Simulation summary

Task: estimate the r²SCAN result for MgSrGe3 (space group Cmcm).
Answer: CIELAB lightness L* 70, a* value 0.00, CIELAB b* -7 and CIELAB chroma 7

Q: What does r²SCAN give for BiPdAs2 (space group C2/m)?
A: The computed energy gap including spin-orbit interaction is 0.00 eV.

Task: estimate the r2SCAN+rVV10 result for Cu2GeTe3 (space group Imm2).
Answer: elastic constant C11 92.1 GPa, elastic constant C12 31.5 GPa, elastic constant C13 53.3 GPa, elastic constant C22 102 GPa, elastic constant C23 42.8 GPa and elastic constant C33 77.2 GPa

Q: What does r²SCAN give for Ni2SiP (space group Pbca)?
A: The principal component of the electric field gradient at the silicon site is 2.19 ×10²¹ V/m², the η_Q(Si) is 0.83, the principal component of the electric field gradient at the phosphorus site is 5.45 ×10²¹ V/m² and the η_Q(P) is 0.78.

Q: What does r²SCAN give for WCaSr2O6 (space group Pmmn)?
A: The electron density-of-states effective mass is 2.7 mₑ, the N_C (300 K) is 1.1e+20 per cm³, the E_CB2 − E_CB1 is 0.00 eV, the m_h is 2.2 mₑ, the hole DOS effective mass is 5.3 mₑ and the valence band effective density of states N_v at 300 K is 3.1e+20 per cm³.

Task: estimate the HSE06 result for RuSnSr3O7 (space group I4mm).
Answer: computed E_g (one spin channel) 1.46 eV

Task: estimate the r2SCAN+rVV10 result for K2Tl3NpS6 (space group C2/m).
Answer: energy separation between the two highest valence bands 0.09 eV

Q: What does r²SCAN give for Ca2CuGe3 (space group P6/mmm)?
A: The imaginary part of the dielectric constant due to interband transitions at 0.5 eV is 11, the imaginary part of the dielectric constant due to interband transitions at 0.75 eV is 17, the imaginary part of the dielectric constant due to interband transitions at 1 eV is 11, the imaginary part of the dielectric constant due to interband transitions at 1.25 eV is 7.4, the imaginary part of the dielectric constant due to interband transitions at 1.5 eV is 7.1 and the imaginary part of the dielectric constant due to interband transitions at 2 eV is 15.